Simulation summary

the reaction 5 Ti(CH3CH(CH3)O)4(g) + 9 SiH2Cl2(g) → Ti5Si3(s) + 6 SiHCl3(g) + 20 CH3C(CH3)O(g) + 16 H2(g) | ωB97M(2) with measured sublimation enthalpies and rev-vdW-DF2's formation energy of the solid (remark: the same calculation in ωB97M-V missed its lab check) | ΔH$_{rxn}$(298 K) 25.19 eV
reaction Ti(CH3CH(CH3)O)4(g) + 9/2 [AlH(CH3)2]2(g) → Al3Ti(s) + 6 AlH2(CH3)(g) + 4 CH3C(CH3)O(g) + 4 CH3CHCH2(g) + 13/2 H2(g) | ωB97M(2) with measured sublimation enthalpies and rev-vdW-DF2's formation energy of the solid (remark: the same calculation in ωB97M-V missed its lab check) | ΔH$_{rxn}$(298 K) 16.37 eV
reaction Al(C2H5)3(g) + 1/3 [CuCl]3(g) → Cu(s) + Al(C2H5)2Cl(g) + 1/2 C2H4(g) + 1/2 C2H6(g) | ωB97M-V with measured sublimation enthalpies (remark: this method missed its lab check) | ΔH$_{rxn}$(298 K) -1.20 eV
the reaction WBr5(g) + 5/8 Si2H6(g) → W(s) + 5/4 SiBr4(g) + 15/8 H2(g) | CCSD(T) with measured sublimation enthalpies | ΔH$_{rxn}$(298 K) -3.58 eV
the reaction TiCpCl3(g) + 4 SiH2Cl2(g) → TiSi2(s) + CpH(g) + 2 SiCl2(g) + 7 HCl(g) | ωB97M(2) with measured sublimation enthalpies and rev-vdW-DF2's formation energy of the solid (remark: the same calculation in ωB97M-V missed its lab check) | ΔH$_{rxn}$(298 K) 8.62 eV
reaction 2 Ni(dmap)2(g) + 4 SiHCl3(g) → Ni2Si(s) + 4 CH3N(CH3)CH2C(CH3)O(g) + 3 SiCl4(g) + 4 H2(g), dmap: 1-dimethylamino-2-propoxide | CCSD(T) with measured sublimation enthalpies and rev-vdW-DF2's formation energy of the solid | ΔH$_{rxn}$(298 K) 1.16 eV
reaction Ir(hfac)(CO)2(g) + 9/7 (CH3)3CNH2(g) → Ir(s) + 24/7 C2H2(g) + 9/7 HCN(g) + 4 CO(g) + 1/2 H2(g) + 6 HF(g), hfac: hexafluoroacetylacetonate | ωB97M(2) with measured sublimation enthalpies (remark: the same calculation in ωB97M-V missed its lab check) | ΔH$_{rxn}$(298 K) 10.60 eV
reaction NiCp2(g) + 5/16 (CH3)3CNH2(g) → Ni(s) + 35/16 CpH(g) + 5/16 HCN(g) | CCSD(T) with measured sublimation enthalpies | ΔH$_{rxn}$(298 K) 0.97 eV
reaction MoO2(acac)2(g) + 11/2 O2(g) → Mo(s) + 10 CO(g) + 7 H2O(g), acac: acetylacetonate | ωB97M-V with measured sublimation enthalpies (remark: this method missed its lab check) | ΔH$_{rxn}$(298 K) -16.15 eV
reaction 4/3 Al(CH3CH(CH2)CH3)3(g) + 1/2 [RhCl(CO)2]2(g) → RhAl(s) + 1/3 AlCl3(g) + 4 CH3C(CH2)CH3(g) + 2 CO(g) + 2 H2(g) | ωB97M-V with measured sublimation enthalpies and rev-vdW-DF2's formation energy of the solid (remark: this method missed its lab check) | ΔH$_{rxn}$(298 K) 0.17 eV
reaction Ru(Me-amd)2(CO)2(g) → Ru(s) + 2 CH3CHNCH3(g) + CH2NH(g) + HCN(g) + 2 CO(g), Me-amd: N,N'-dimethylacetamidinate | ωB97M(2) with measured sublimation enthalpies (remark: the same calculation in ωB97M-V missed its lab check) | ΔH$_{rxn}$(298 K) 3.83 eV
reaction Ni(dmap)2(g) + 4 SiH3Cl(g) → NiSi2(s) + Hdmap(g) + CH3N(CH3)CH2C(CH3)O(g) + 2 SiH2Cl2(g) + 4 H2(g), Hdmap: 1-dimethylamino-2-propanol, dmap: 1-dimethylamino-2-propoxide | CCSD(T) with measured sublimation enthalpies and rev-vdW-DF2's formation energy of the solid | ΔH$_{rxn}$(298 K) -1.09 eV
reaction Co(EtCp)2(g) + 14 NH3(g) → Co(s) + 14 HCN(g) + 23 H2(g) | ωB97M-V with measured sublimation enthalpies (remark: this method missed its lab check) | ΔH$_{rxn}$(298 K) 25.46 eV
reaction 5 MoOCl4(g) + 4 Si2Cl6(g) + 17 H2(g) → Mo5Si3(s) + 5 SiCl4(g) + 24 HCl(g) + 5 H2O(g) | ωB97M-V with measured sublimation enthalpies and rev-vdW-DF2's formation energy of the solid (remark: this method missed its lab check) | ΔH$_{rxn}$(298 K) -7.23 eV
reaction TiI4(g) + 2 SiHCl3(g) + 2 H2(g) → TiSi(s) + SiCl4(g) + 2 HCl(g) + 4 HI(g) | CCSD(T) with measured sublimation enthalpies and rev-vdW-DF2's formation energy of the solid | ΔH$_{rxn}$(298 K) 3.83 eV
reaction 5 AlH3(N(CH3)3)(g) + Ni(CH2CHCH2)2(g) → NiAl3(s) + 2 AlH2(CH2CHCH2)(g) + 5 N(CH3)3(g) + 11/2 H2(g) | ωB97M(2) with measured sublimation enthalpies and rev-vdW-DF2's formation energy of the solid (remark: the same calculation in ωB97M-V missed its lab check) | ΔH$_{rxn}$(298 K) 1.13 eV
reaction Rh(C2H4)2(acac)(g) + 43/6 O3(g) → Rh(s) + 7 CO2(g) + 2 CO(g) + 15/2 H2O(g), acac: acetylacetonate | ωB97M-V with measured sublimation enthalpies (remark: this method missed its lab check) | ΔH$_{rxn}$(298 K) -59.77 eV
reaction 31 NiCp(NO)(g) + 31 SiHCl3(g) + 105 H2(g) → Ni31Si12(s) + 31 CpH(g) + 19 SiCl2(g) + 55 HCl(g) + 31 NH3(g) + 31 H2O(g) | ωB97M(2) with measured sublimation enthalpies and rev-vdW-DF2's formation energy of the solid (remark: the same calculation in ωB97M-V missed its lab check) | ΔH$_{rxn}$(298 K) -32.44 eV